Computed values

## Mo(110) on HfSiO4(101) (zircon structure)
r2SCAN+rVV10 results
interfacial spacing d: 2.11 Å

## β-Al1.25Ga0.75O3/β-AlIn0.25Ga0.75O3 on β-AlIn0.25Ga0.75O3(010)
a dielectric-dependent hybrid+SOC results
CBO (β-AlIn0.25Ga0.75O3 relative to β-Al1.25Ga0.75O3): -0.688 eV
theoretical band gap Eg of β-Al1.25Ga0.75O3: 6.47 eV
theoretical band gap Eg of β-AlIn0.25Ga0.75O3: 5.80 eV

## Ta2GaC(0001)/MgO(100) interface
r2SCAN+rVV10 results
remark: this method failed a lab check: work of separation
work of separation: 0.893 J m-2

## BaAgP(0001)/GaAs(111)B heterojunction
r2SCAN+rVV10 with HSE06 band edges results
VBO (BaAgP relative to GaAs): 0.401 eV
CBO (BaAgP relative to GaAs): -0.169 eV